Calculated properties

Task: estimate the RPBE result for CuGaPCl (11-20) in R3m (slab thickness = 7.7 Å).
Answer: EA 3.5 eV

Experiment gives Gd2O3 (Ia-3) an electron affinity of 2.5 eV.
Task: estimate the DFT-PBEsol result for hexagonal Gd2O3 (0001) in P-3m1 (slab thickness = 17.5 Å).
Answer: EA 2.9 eV

Task: estimate the DFT (LDA) result for β-InGaO3 (001) (slab thickness = 17.9 Å).
Answer: EA 6.5 eV

Task: estimate the HSE06@PBE result for BaCdSbF (100) in P4/nmm (slab thickness = 6.8 Å).
Answer: EA 2.6 eV

Q: What does RPBE+D3 give for MgCdSSe (11-20) in P3m1 (slab thickness = 10.4 Å)?
A: The EA is 3.8 eV.

Q: What does SCAN give for Li2AgSb (100) in Cmcm (slab thickness = 4.0 Å)?
A: The EA is 2.7 eV.

Experimentally, SnS2 (P-3m1) has an electron affinity of 4.16 eV (single crystal, 300 K, slight surface contamination, possible band bending, XPS and IPES).
Q: What does DFT (LDA) give for a sheet of 4H-SnS2 in P63mc (2 layers)?
A: The EA is 5.8 eV.

Task: estimate the DFT-PBEsol result for the (11-20) surface of Cd5SeTe4 in R3m (9.2 Å film).
Answer: EA 4.1 eV

Q: What does DFT-r2SCAN give for the (11-20) surface of Be3ZnS2Te2 in R3m (9.6 Å film)?
A: The EA is 3.4 eV.

Q: What does DFT-PBE give for ordered Rb0.4K0.6Cl (010) in C2/m (slab thickness = 10.7 Å)?
A: The EA is 1.2 eV.

Q: What does DFT (LDA) give for ZnSiO3 (100) in C2/m (slab thickness = 17.8 Å)?
A: The EA is 5.2 eV.

Task: estimate the DFT (LDA) result for a nanosheet of BiSbSeTe2 (remark: doubtful).
Answer: EA 4.4 eV

Task: estimate the DFT (LDA) result for cuprite-type Ag2O (111) (slab thickness = 11.1 Å).
Answer: EA 5.3 eV

Q: What does optB88-vdW give for the (010) surface of GeSi2N4 in P21/m (4.4 Å film)?
A: The EA is 5.4 eV.

Q: What does DFT (LDA) give for a sheet of PbSn3O4 in P4mm (3 layers) (remark: doubtful)?
A: The EA is 2.8 eV.

Task: estimate the DFT (LDA) result for the (11-20) surface of Al2PAs in R3m (17.7 Å film).
Answer: EA 4.7 eV